Calculated properties

Compound; Symmetry; Case; Method; Remark; Result
orthorhombic W₂VTa₃N₆; Pmm2; O_N (next to 4 Ta and 2 W), 16.7% O; r2SCAN meta-GGA; -; density of states within about 0.4 eV of the Fermi level 0.463 states/eV per atom
Hf2ZrSe4Te2; P3m1; I substituting for Se (site 4 of 4), 1 in 16; rev-vdW-DF2; -; substitution energy 0.39 eV
2H-CuInO2; P63/mmc; (11-20) surface, 8.4 Å film; DFT (PBE); -; surface energy 0.81 J/m²
monoclinic Pt₃HfS₃Se₅; Pm; -; PBE+D3(BJ); -; volume 20.5 Å³ per atom
copper; -; (110)-oriented film, about 8 Å thick, with Au for the outermost Cu; MS2; -; work function 5.02 eV
full-Heusler AlFeCo₂; -; (110) facet, 6.0 Å film; DFT (PBEsol); -; "density of states within about 0.2 eV of the Fermi level 0.815 states/eV per atom; spin polarisation near the Fermi level -41.67 %; largest spin moment on one atom 2.704 μB"
tetragonal BiLaO₂I₂; P4mm; two-dimensional structure, 3 layers; PBE+D3(BJ); doubtful; ionization potential 6.40 eV
trigonal VTaC; P3̄m1; Zr_V, 1 in 8; DFT (PBEsol); -; density of states within about 0.4 eV of the Fermi level 0.514 states/eV per atom
Sb4SeTe5; C2/m; (010) surface, 4.2 Å film; PBE+D3(BJ); -; electron affinity 3.36 eV
L-antimony(III) oxide fluoride; -; Va_Sb×, 24-atom cell; PBE+D3(BJ); -; "net spin moment of the cell 0.999 μB; largest spin moment on one atom 0.266 μB"
orthorhombic MnCrAs₂; Pmc2₁; -; SevenNet-l3i5 (machine-learned potential); -; bulk modulus 98 GPa
Al3InN4; P63mc; -; PET-OMat-S (machine-learned potential); -; volume 11.8 Å³ per atom
rhombohedral InScY₂N₄; R3̄m; (112̄0) facet, 6.7 Å film; HSEsol; -; ionization potential 4.04 eV
trigonal Si₃CGe₂; P3m1; -; PET-MAD-S 1.6 (machine-learned potential); -; formation energy 0.31 eV per atom
hexagonal BiIn₂; P6̄m2; Bi_In× (14-fold site), 27-atom cell; DFT (PBEsol); -; "mean outward shift of the defect site's first shell of neighbours -0.002 Å; largest shift of a host atom 0.033 Å"
TaTiRu2; P4/mmm; (110) surface, 4.4 Å film; DFT (PBEsol); -; work function 4.40 eV